Computed values

Task: estimate the PBE0-D3(BJ) result for gaseous YCp2(OH).
Answer: shortest Y-C bond in the coordination sphere of the central atom 2.633 angstrom, longest Y–C distance from central atom to ligand 2.657 angstrom, R(Y-O), central atom-ligand 2.019 angstrom, central Y atomic charge from intrinsic atomic orbitals 1.32 e and q(Y) of the central atom from Bader analysis 2.06 e

Q: What does r2SCAN+rVV10 give for the reaction O-H* + SiMe3(NMe2) → O-SiMe3* + HNMe2 (first ligand exchange) on hydroxylated monoclinic HfO2(-111), with 2.3 terminal OH, 2.3 bridging OH and 2.3 H2O per nm² (A_cell = 1.31 nm²)?
A: The theoretical energy gap of the unreacted thin slab including surface states is 4.82 eV, the theoretical HOMO–LUMO gap of the thin slab at the TS (including surface states) is 4.68 eV and the theoretical HOMO–LUMO gap of the thin slab after reaction (including surface states, any gaseous by-product removed) is 4.78 eV.